r²SCAN run on Y-Ir-Cu compound Y2IrCu3 (space group R-3m, No. 166) finished: formation energy from the elements = -0.42 eV atom⁻¹
SevenNet-l3i5 (machine-learned potential) run on InGa2 (space group I4/mmm) (remark: doubtful: it relaxed to a cell whose proportions differ from the given one's by over 8%) finished: formation energy from the elements = 0.04 eV atom⁻¹
LDA run on LiRu2P (space group Cmcm) (remark: doubtful: it includes the strain energy of another functional's geometry) finished: formation energy from the elements = -0.38 eV atom⁻¹
mBEEF run on Ge2ZrF8 (space group C2/m, No. 12) (remark: doubtful: it includes the strain energy of another functional's geometry) finished: formation energy from the elements = -2.96 eV atom⁻¹
MACE-MPA-0 (machine-learned potential) run on Fe-Pd-Ni compound FePdNi (space group C2/m, No. 12) finished: formation energy from the elements = -0.05 eV atom⁻¹
LDA run on Zr-Pd-Cu-Al compound Zr2PdCu3Al2 (space group P3m1, No. 156) (remark: doubtful: it includes the strain energy of another functional's geometry) finished: formation energy from the elements = -0.50 eV atom⁻¹
LAK run on TiGeSi2O8 (space group Pm) (remark: doubtful: it includes the strain energy of another functional's geometry) finished: formation energy from the elements = -2.70 eV atom⁻¹
HSE06 run on barium cadmium bismuth fluoride BaCdBiF (space group P4/nmm, No. 129) (remark: doubtful: it includes the strain energy of another functional's geometry) finished: formation energy from the elements = -1.87 eV atom⁻¹
PBEsol run on W-Au compound WAu5 (space group P-62m, No. 189) finished: formation energy from the elements = 0.27 eV atom⁻¹
PBEsol run on Nb3Co3GeSi2 (space group P-6) finished: formation energy from the elements = -0.63 eV atom⁻¹
PBEsol run on BaSr3Cd4Bi4S2 (space group Amm2, No. 38) finished: formation energy from the elements = -0.61 eV atom⁻¹
PBEsol run on ruthenium gallium chloride RuGaCl6 (space group R-3, No. 148) finished: formation energy from the elements = -0.77 eV atom⁻¹
rVV10 run on Sn3TaTeSe7 (space group Pm) finished: formation energy from the elements = -0.35 eV atom⁻¹
r²SCAN run on barium silver antimonide Ba3Ag2Sb4 (space group C2/m, No. 12) finished: formation energy from the elements = -0.86 eV atom⁻¹
BLYP run on lithium yttrium scandium telluride Li2YScTe4 (space group P-1, No. 2) (remark: doubtful: it includes the strain energy of another functional's geometry) finished: formation energy from the elements = -1.28 eV atom⁻¹
r²SCAN run on GaAl3P2As2 (space group C2, No. 5) finished: formation energy from the elements = -0.63 eV atom⁻¹
PBEsol run on Sn2GeTeSe3 (space group P1, No. 1), ordered, space group P1, 46% unlike pairs finished: formation energy from the elements = -0.27 eV atom⁻¹
LDA run on Fe-Ga-Al compound Fe3GaAl2 (space group P4/mmm, No. 123) finished: formation energy from the elements = -0.36 eV atom⁻¹
r²SCAN run on Ti-Nb-Cd compound TiNbCd8 (space group P4/m, No. 83) (remark: doubtful) finished: formation energy from the elements = 0.18 eV atom⁻¹
MS-B86bl run on SrCuSb (space group P4/nmm) finished: formation energy from the elements = -0.63 eV atom⁻¹
PBEsol run on HfZr7C4N (space group R3m, No. 160) finished: formation energy from the elements = -0.97 eV atom⁻¹
r²SCAN+rVV10 run on P4Te3 (space group R-3m, No. 166) finished: formation energy from the elements = 0.27 eV atom⁻¹
WC run on yttrium aluminum gallium nitride YAlGaN3 (space group Imm2, No. 44) (remark: doubtful: it includes the strain energy of another functional's geometry) finished: formation energy from the elements = -1.16 eV atom⁻¹
rVV10 run on VWS3Se (space group P3m1, No. 156) finished: formation energy from the elements = -0.83 eV atom⁻¹
LDA run on Cu-Sn compound Cu4Sn (space group R-3m, No. 166) finished: formation energy from the elements = 0.32 eV atom⁻¹
MACE-MPA-0 (machine-learned potential) run on Pd-Au-In compound PdAu5In2 (space group Pmm2, No. 25) finished: formation energy from the elements = -0.19 eV atom⁻¹
RPA@PBEsol run on Ti-Ir-Co-Ru compound TiIrCoRu (space group F-43m, No. 216) (remark: doubtful: it includes the strain energy of another functional's geometry) finished: formation energy from the elements = -0.06 eV atom⁻¹
MACE-MPA-0 (machine-learned potential) run on Co-Pd-Cu compound CoPdCu (space group Imm2, No. 44) finished: formation energy from the elements = 0.08 eV atom⁻¹
r²SCAN+SOC run on La-Zn-In-Sn compound La4Zn4InSn3 (space group Pm, No. 6) (remark: doubtful: it includes the strain energy of another functional's geometry) finished: formation energy from the elements = -0.64 eV atom⁻¹
PBEsol run on Zr2C (space group P-3m1) finished: formation energy from the elements = -0.65 eV atom⁻¹
TM run on tin monoselenide (SnSe) (space group P63/mmc, No. 194) finished: formation energy from the elements = -0.40 eV atom⁻¹; vs experiment: SnSe (Pnma): formation enthalpy = -88.7 kJ/mol (298.15 K)
PBEsol run on boron carbide (B13C2) finished: formation energy from the elements = -0.07 eV atom⁻¹